First-principles data

Formula & Symmetry & Case & Functional & Remark & Result \\
\hline
Co1 Pd2 Pt1 Si4 & Pm & - & LAK & - & electronic DOS in a window of about ±0.2 eV centered on the Fermi energy 0.223 states/eV per atom \\
MnFe2Ni3 & P2/m & -2.25% biaxial strain in the (001) plane, other dimensions held & AM05 & - & electronic DOS in a window of about ±0.2 eV centered on the Fermi energy 1.032 states/eV per atom; degree of spin polarisation around EF 26.77 %; highest spin magnetic moment among all atomic sites 2.316 μB \\
NiRhCo2 & P3m1 & - & PBEsol & doubtful & electronic DOS in a window of about ±0.2 eV centered on the Fermi energy 1.151 states/eV per atom \\
Pb3Si & P-4m2 & on the lattice of Sn3Si & PBEsol & - & electronic DOS in a window of about ±0.2 eV centered on the Fermi energy 0.186 states/eV per atom \\
rock-salt scandium(III) nitride & Fm-3m & under 10 GPa pressure & PBE & - & electronic DOS in a window of about ±0.2 eV centered on the Fermi energy 0.025 states/eV per atom \\
Pt3 S2 Se4 & P-3m1 & -0.75% uniaxial strain parallel to [11-20] & PBE+D3(BJ) & doubtful & electronic DOS in a window of about ±0.2 eV centered on the Fermi energy 0.176 states/eV per atom \\
Ga4 Ni3 & C2/m & strained +3% in shear between [010] and [100] & LDA & - & electronic DOS in a window of about ±0.2 eV centered on the Fermi energy 0.458 states/eV per atom \\
MnP-type nickel monogermanide & - & -2.4% isotropic strain within the (100) plane & PBE & - & electronic DOS in a window of about ±0.2 eV centered on the Fermi energy 0.293 states/eV per atom \\
C1 Pb1 Sc3 & Pm-3m & - & PBEsol & - & electronic DOS in a window of about ±0.2 eV centered on the Fermi energy 0.499 states/eV per atom \\
copper & Fm-3m & - & PBE+D3(BJ) & - & electronic DOS in a window of about ±0.2 eV centered on the Fermi energy 0.297 states/eV per atom \\
Ge3Sn & P-4m2 & +2.4% uniaxial strain along [110] & revPBE & - & electronic DOS in a window of about ±0.2 eV centered on the Fermi energy 0.066 states/eV per atom \\
ZrSi & Cmmm & on the lattice of TiSi & PBEsol & - & electronic DOS in a window of about ±0.2 eV centered on the Fermi energy 0.339 states/eV per atom \\
Al6 Nb1 W1 & P4/mmm & under 8 GPa pressure & WC & - & electronic DOS in a window of about ±0.2 eV centered on the Fermi energy 0.431 states/eV per atom \\
Cu4 In3 Sn1 & Pmm2 & -1% uniaxial strain parallel to [100] & PBE & - & electronic DOS in a window of about ±0.2 eV centered on the Fermi energy 0.327 states/eV per atom; strain energy Es 0.393 meV atom⁻¹; uniaxial stress (tension positive) -0.517 GPa \\
HfSeTe & - & sheet, +2% biaxial strain in its plane & PBEsol & - & electronic DOS in a window of about ±0.2 eV centered on the Fermi energy 0.164 states/eV per atom; strain energy Es 5.709 meV atom⁻¹; average in-plane stress (tensile positive) 1.243 N/m \\
N2 Nb1 Ti1 & C2/m & +1.5% uniaxial strain parallel to [010] & vdW-DF-cx & - & electronic DOS in a window of about ±0.2 eV centered on the Fermi energy 0.407 states/eV per atom \\